Computed values

Calculations on ordered Sn0.5Ge0.5 [P-6m2] (under uniaxial strain of +1.5% in the [0001] direction, other dimensions fixed) with r2SCAN yield a mean nearest-neighbor separation of 2.581 angstrom, a minimum distance from Ge to its nearest neighbors of 2.502 angstrom and a distance from Ge to its farthest first-shell neighbor of 2.660 angstrom.
With r2SCAN, we obtain for intermetallic Hf2ZrGa3 [Cmmm] (+2.25% (001) biaxial strain, out-of-plane dimension fixed) a mean nearest-neighbor separation of 2.951 angstrom, a minimum distance from Zr to its nearest neighbors of 2.965 angstrom and a distance from Zr to its farthest first-shell neighbor of 3.083 angstrom.
Calculations on half-Heusler HfPdSn [F-43m] (+2.4% biaxial strain in the (111) plane, other dimensions held) with r2SCAN yield a mean nearest-neighbor separation of 2.747 angstrom, a minimum distance from Sn to its nearest neighbors of 2.756 angstrom and a distance from Sn to its farthest first-shell neighbor of 2.788 angstrom.
Calculations on Au2Tl2I3Br5 [P1] (+3% biaxial strain in the (001) plane, other dimensions held) with r2SCAN+rVV10 yield a mean nearest-neighbor separation of 2.668 angstrom, a minimum distance from Tl to its nearest neighbors of 3.407 angstrom and a distance from Tl to its farthest first-shell neighbor of 4.325 angstrom.
With r2SCAN, we obtain for ordered Ta0.5Nb1.5CAs [P3m1] (lattice parameters set to TaNb3C2P2 values) a mean nearest-neighbor separation of 2.301 angstrom and an average nearest-neighbor distance at the 6-coordinate As site of 2.612 angstrom.
With r2SCAN, we obtain for intermetallic Pd5In [P4/mmm] (lattice parameters set to Au5In values) a mean nearest-neighbor separation of 2.835 angstrom and an average nearest-neighbor distance at the 10-coordinate Pd site of 2.900 angstrom.
With PBEsol, we obtain for Ca4GeS5 [I4] (on the lattice of Ca4GeSe5) a mean nearest-neighbor separation of 2.788 angstrom and an average nearest-neighbor distance at the 6-coordinate S site of 2.918 angstrom.
Calculations on Cd4Al3GaAs4O4 [P1] (on the lattice of Mg4Al3GaAs4O4) with r2SCAN yield a mean nearest-neighbor separation of 2.017 angstrom and an average nearest-neighbor distance at the 3-coordinate Cd site of 2.184 angstrom.
With r2SCAN, we obtain for hcp silver [P63/mmc] ([0001]–[11-20] shear strain: +6.75%) a mean nearest-neighbor separation of 2.848 angstrom, a minimum distance from Ag to its nearest neighbors of 2.848 angstrom and a distance from Ag to its farthest first-shell neighbor of 3.008 angstrom.
Calculations on Rb4Na2AsP [P-6m2] (on the lattice of K4Na2AsP) with r2SCAN yield a mean nearest-neighbor separation of 3.235 angstrom and an average nearest-neighbor distance at the 11-coordinate Rb site of 3.495 angstrom.
With r2SCAN, we obtain for intermetallic Ba2Cd3Ag [R-3m] (lattice parameters set to Ba2Mg3Ag values) a mean nearest-neighbor separation of 3.382 angstrom and an average nearest-neighbor distance at the 6-coordinate Cd site of 3.213 angstrom.
With rVV10, we obtain for copper selenite [P-1] (lattice parameters set to AgSeO3 values) a mean nearest-neighbor separation of 1.816 angstrom and an average nearest-neighbor distance at the 4-coordinate Cu site of 2.038 angstrom.
With PBEsol, we obtain for NaFeO3 (sodium iron oxide) [R-3c] (lattice parameters set to NaRuO3 values) a mean nearest-neighbor separation of 1.996 angstrom and an average nearest-neighbor distance at the 6-coordinate Fe site of 1.908 angstrom.
Calculations on Ti2CSi [Pmn21] (lattice parameters set to Zr2CSi values) with PBEsol yield a mean nearest-neighbor separation of 2.265 angstrom and a mean first-shell distance at the Ti site of 2.440 angstrom.
Calculations on KRb2InCl6 [R-3] (on the lattice of Cs2KInCl6) with r2SCAN yield a mean nearest-neighbor separation of 2.755 angstrom and an average nearest-neighbor distance at the 9-coordinate Rb site of 3.711 angstrom.
With HSE06, we obtain for w-boron nitride [P63mc] ([11-20]–[1-100] shear strain: +2.25%) a mean nearest-neighbor separation of 1.545 angstrom, a minimum distance from N to its nearest neighbors of 1.545 angstrom and a distance from N to its farthest first-shell neighbor of 1.570 angstrom.
Calculations on MgHg2SSe2 [Immm] (on the lattice of MgCd2SSe2) with r2SCAN yield a mean nearest-neighbor separation of 2.711 angstrom and an average nearest-neighbor distance at the 6-coordinate Hg site of 2.801 angstrom.
With r2SCAN, we obtain for Al3Y [Pm-3m] (on the lattice of Mg3Y) a mean nearest-neighbor separation of 3.300 angstrom and an average nearest-neighbor distance at the 12-coordinate Al site of 3.300 angstrom.
Calculations on intermetallic TaVCu6Zn4 [I4/mmm] ([110]–[001] shear strain: +2.4%) with r2SCAN yield a mean nearest-neighbor separation of 2.566 angstrom, a minimum distance from Ta to its nearest neighbors of 2.656 angstrom and a distance from Ta to its farthest first-shell neighbor of 2.713 angstrom.
With r2SCAN, we obtain for CaCd2Ga2N4 (calcium cadmium gallium nitride) [Cm] (lattice parameters set to CaMg2Ga2N4 values) a mean nearest-neighbor separation of 2.007 angstrom and an average nearest-neighbor distance at the 4-coordinate Cd site of 2.241 angstrom.
Calculations on boron arsenide [R-3m] (lattice parameters set to BP values) with r2SCAN yield a mean nearest-neighbor separation of 1.816 angstrom and an average nearest-neighbor distance at the 4-coordinate As site of 2.042 angstrom.
Calculations on ordered Cs1.5Rb0.5AuAs [Pm] (lattice parameters set to Cs3RbAu2Sb2 values) with r2SCAN yield a mean nearest-neighbor separation of 3.129 angstrom and an average nearest-neighbor distance at the 2-coordinate As site of 2.509 angstrom.
With r2SCAN, we obtain for intermetallic Ca2NiPd [Fm-3m] (lattice parameters set to Ca2PtPd values) a mean nearest-neighbor separation of 3.011 angstrom and an average nearest-neighbor distance at the 8-coordinate Ni site of 3.011 angstrom.
Calculations on BaSeI [Immm] (lattice parameters set to BaTeI values) with r2SCAN yield a mean nearest-neighbor separation of 3.143 angstrom and a mean first-shell distance at the Se site of 2.397 angstrom.